Computed values

* gas-phase reaction WCl5(NCMe) → WCl5 + MeCN, NCMe: acetonitrile: CCSD(T)//PBE0-D3(BJ) (remark: spin-orbit coupling is treated only roughly) bond-breaking enthalpy at 298 K 74.2 kJ mol⁻¹
* gas-phase reaction V(OH)4 → V(OH)3 + OH: r2SCAN-D4//PBE0-D3(BJ) (remark: not checked against measurements) bond-breaking enthalpy at 298 K 408.9 kJ mol⁻¹
* the gas-phase reaction Cu(dmamp) → Cu + dmamp, dmamp: 1-dimethylamino-2-methyl-2-propoxo: PBE0-D3(BJ) (remark: not checked against measurements) bond-breaking enthalpy at 298 K 268.3 kJ mol⁻¹, ΔrS(298 K, 1 bar) 148 J/(mol K)
* gas-phase reaction Pt(CO)3(NH3) → Pt(CO)3 + NH3: ωB97M-V//PBE0-D3(BJ) (remark: not checked against measurements) bond-breaking enthalpy at 298 K 13.7 kJ mol⁻¹, reaction free energy at 298 K and 1 bar -23 kJ mol⁻¹, reaction free energy at 500 K and 1 bar -51 kJ mol⁻¹, reaction free energy at 700 K and 1 bar -78 kJ mol⁻¹
* gas-phase reaction Te(NMe2) → Te + NMe2: ωB97M(2)//PBE0-D3(BJ) (remark: not checked against measurements; spin-orbit coupling is treated only roughly) bond-breaking enthalpy at 298 K 195.2 kJ mol⁻¹
* gas-phase reaction TiEt(NMe2)3 → TiEt(NMe2)2 + NMe2: PBE0-D3(BJ) (remark: not checked against measurements) bond-breaking enthalpy at 298 K 327.2 kJ mol⁻¹, ΔrS(298 K, 1 bar) 204 J/(mol K)
* gas-phase reaction Ag(hfac)(NCMe) → Ag(hfac) + MeCN, NCMe: acetonitrile, hfac: hexafluoroacetylacetonato: ωB97M-V//PBE0-D3(BJ) (remark: not checked against measurements) bond-breaking enthalpy at 298 K 91.2 kJ mol⁻¹, reaction free energy at 298 K and 1 bar 55 kJ mol⁻¹, reaction free energy at 500 K and 1 bar 27 kJ mol⁻¹, reaction free energy at 700 K and 1 bar -1 kJ mol⁻¹
* gas-phase reaction NCl2 → NCl + Cl: CCSD(T)//PBE0-D3(BJ) (remark: not checked against measurements) bond-breaking enthalpy at 298 K 183.7 kJ mol⁻¹
* gas-phase reaction Sn(dmap)2 → Sn(dmap) + dmap, dmap: 1-dimethylamino-2-propoxo: ωB97M-V//PBE0-D3(BJ) (remark: not checked against measurements) bond-breaking enthalpy at 298 K 399.4 kJ mol⁻¹, reaction free energy at 298 K and 1 bar 331 kJ mol⁻¹, reaction free energy at 500 K and 1 bar 283 kJ mol⁻¹, reaction free energy at 700 K and 1 bar 235 kJ mol⁻¹
* gas-phase reaction In(NMe2)(OiPr)2 → In(OiPr)2 + NMe2: CCSD(T)//PBE0-D3(BJ) (remark: not checked against measurements) bond-breaking enthalpy at 298 K 234.2 kJ mol⁻¹
* gas-phase reaction SnMe2(OH)2 → SnMe(OH)2 + Me: PBE0-D3(BJ) bond-breaking enthalpy at 298 K 275.1 kJ mol⁻¹, ΔrS(298 K, 1 bar) 160 J/(mol K)
* gas-phase reaction AlEt3(SMe2) → AlEt3 + Me2S: ωB97M(2)//PBE0-D3(BJ) (remark: this method missed its lab check) bond-breaking enthalpy at 298 K 72.7 kJ mol⁻¹
* the gas-phase reaction Rh(Me-amd)(CO)2 → Rh(CO)2 + Me-amd, Me-amd: N,N'-dimethylacetamidinato: r2SCAN-D4//PBE0-D3(BJ) (remark: not checked against measurements) bond-breaking enthalpy at 298 K 368.1 kJ mol⁻¹
* gas-phase reaction Se(SMe)2 → Se(SMe) + SMe: ωB97M-V//PBE0-D3(BJ) (remark: not checked against measurements) bond-breaking enthalpy at 298 K 204.4 kJ mol⁻¹, reaction free energy at 298 K and 1 bar 154 kJ mol⁻¹, reaction free energy at 500 K and 1 bar 119 kJ mol⁻¹, reaction free energy at 700 K and 1 bar 84 kJ mol⁻¹
* gas-phase reaction ZnH(NHtBu) → ZnH + NHtBu: ωB97M-V//PBE0-D3(BJ) (remark: not checked against measurements) bond-breaking enthalpy at 298 K 329.5 kJ mol⁻¹, reaction free energy at 298 K and 1 bar 283 kJ mol⁻¹, reaction free energy at 500 K and 1 bar 250 kJ mol⁻¹, reaction free energy at 700 K and 1 bar 217 kJ mol⁻¹
* gas-phase reaction TiCpH3 → TiCpH2 + H: CCSD(T)//PBE0-D3(BJ) (remark: not checked against measurements) bond-breaking enthalpy at 298 K 245.3 kJ mol⁻¹
* the gas-phase reaction ZnEt2(NH2Me) → ZnEt2 + MeNH2: ωB97M(2)//PBE0-D3(BJ) (remark: not checked against measurements) bond-breaking enthalpy at 298 K 41.5 kJ mol⁻¹
* gas-phase reaction MnCp(CO)2(OH2) → MnCp(CO)(OH2) + CO: ωB97M(2)//PBE0-D3(BJ) (remark: this method missed its lab check; far from the other functionals; a ground state's spin is unsure) bond-breaking enthalpy at 298 K 334.9 kJ mol⁻¹
* gas-phase reaction Ni(CO)3(NCMe) → Ni(CO)3 + MeCN, NCMe: acetonitrile: ωB97M(2)//PBE0-D3(BJ) (remark: this method missed its lab check) bond-breaking enthalpy at 298 K 107.9 kJ mol⁻¹
* gas-phase reaction B(allyl)Me2 → BMe2 + allyl: PBE0-D3(BJ) (remark: not checked against measurements) bond-breaking enthalpy at 298 K 348.2 kJ mol⁻¹, ΔrS(298 K, 1 bar) 170 J/(mol K)
* the gas-phase reaction YCl3(PH3) → YCl3 + PH3: CCSD(T)//PBE0-D3(BJ) (remark: not checked against measurements) bond-breaking enthalpy at 298 K 83.1 kJ mol⁻¹
* gas-phase reaction ScCp2(OiPr) → ScCp2 + OiPr: r2SCAN-D4//PBE0-D3(BJ) (remark: not checked against measurements) bond-breaking enthalpy at 298 K 433.6 kJ mol⁻¹
* gas-phase reaction Rh(thd)(CO)2 → Rh(CO)2 + thd, thd: 2,2,6,6-tetramethyl-3,5-heptanedionato: ωB97M-V//PBE0-D3(BJ) (remark: not checked against measurements) bond-breaking enthalpy at 298 K 411.5 kJ mol⁻¹, reaction free energy at 298 K and 1 bar 339 kJ mol⁻¹, reaction free energy at 500 K and 1 bar 288 kJ mol⁻¹, reaction free energy at 700 K and 1 bar 238 kJ mol⁻¹
* gas-phase reaction AlEtCl2 → AlEtCl + Cl: ωB97M-V//PBE0-D3(BJ) (remark: not checked against measurements) bond-breaking enthalpy at 298 K 503.1 kJ mol⁻¹, reaction free energy at 298 K and 1 bar 460 kJ mol⁻¹, reaction free energy at 500 K and 1 bar 431 kJ mol⁻¹, reaction free energy at 700 K and 1 bar 401 kJ mol⁻¹
* gas-phase reaction GeH3(NHMe) → GeH3 + NHMe: ωB97M(2)//PBE0-D3(BJ) (remark: not checked against measurements) bond-breaking enthalpy at 298 K 326.9 kJ mol⁻¹
* gas-phase reaction AlF3(NH2Me) → AlF3 + MeNH2: PBE0-D3(BJ) (remark: this method missed its lab check) bond-breaking enthalpy at 298 K 180.8 kJ mol⁻¹, ΔrS(298 K, 1 bar) 149 J/(mol K)
* gas-phase reaction SiMe(NMe2)3 → Si(NMe2)3 + Me: PBE0-D3(BJ) bond-breaking enthalpy at 298 K 371.9 kJ mol⁻¹, ΔrS(298 K, 1 bar) 177 J/(mol K)
* gas-phase reaction BH3(NH2Me) → BH3 + MeNH2: ωB97M(2)//PBE0-D3(BJ) (remark: this method missed its lab check) bond-breaking enthalpy at 298 K 142.3 kJ mol⁻¹
* gas-phase reaction BCl2(StBu) → BCl2 + StBu: PBE0-D3(BJ) (remark: not checked against measurements) bond-breaking enthalpy at 298 K 420.2 kJ mol⁻¹, ΔrS(298 K, 1 bar) 186 J/(mol K)
* gas-phase reaction Ga(CF3)Cl2 → GaCl2 + CF3: CCSD(T)//PBE0-D3(BJ) (remark: not checked against measurements) bond-breaking enthalpy at 298 K 282.8 kJ mol⁻¹
* gas-phase reaction NbCl4(OMe) → NbCl4 + OMe: ωB97M(2)//PBE0-D3(BJ) (remark: not checked against measurements) bond-breaking enthalpy at 298 K 329.0 kJ mol⁻¹
* gas-phase reaction Ti(NHEt)(NMe2)3 → Ti(NMe2)3 + NHEt: r2SCAN-D4//PBE0-D3(BJ) (remark: not checked against measurements) bond-breaking enthalpy at 298 K 346.1 kJ mol⁻¹